Computed values

Calculations on monoclinic Cu₂CdSnTe₃S (space group Cm) with HSE06 hybrid DFT (remark: doubtful: it includes the strain energy of another functional's geometry) yield an excess enthalpy over a mechanical mixture of I-42m Cu₂CdSnTe₄ and I-42m Cu₂CdSnS₄ of 20.77 meV per atom.
With PET-OMat-S (machine-learned potential), we obtain for HfTiV4 (space group F-43m) an elastic stiffness constant C11 of 98.12 GPa, an elastic stiffness constant C12 of 132.1 GPa and an elastic stiffness constant C44 of 3.04 GPa.
Calculations on InAl2PAs2 (space group I-4m2) (-3% uniaxial strain along [110]) with HSE06 hybrid DFT yield a calculated minimum direct band gap of 1.985 eV.
With r2SCAN meta-GGA, we obtain for cubic K₂YO₆I (space group Fm-3m) (+1% biaxial strain in the (001) plane) a lowest optical phonon frequency at Γ (imaginary shown as negative) of 107.7 cm⁻¹.